Simulation summary

PET-MAD-S 1.6 (machine-learned potential) run on Ta2S [P4/nmm], sheet, 1 layer (remark: doubtful: it includes the strain energy of another functional's geometry) finished: formation energy = -0.7 eV per atom
HSEsol run on La4Ba [I4/mmm], (101) slab, film 11.0 angstroms in thickness (remark: doubtful: it includes the strain energy of another functional's geometry) finished: surface energy = 0.7 J/m²
DFT (r2SCAN) run on L21 SnCo2Mn, Ge(Mn), 1 out of 8 finished: density of states within about 0.4 eV of the Fermi level = 0.494 states/eV per atom, spin polarisation near the Fermi level = -0.77 %, net spin moment of the cell = 38.92 μB, largest spin moment on one atom = 3.537 μB
hybrid DFT (HSE06) run on Ga2AuZr [P4/mmm], Li(Ga), 1 out of 16 (remark: doubtful) finished: substitution energy = 0.3 eV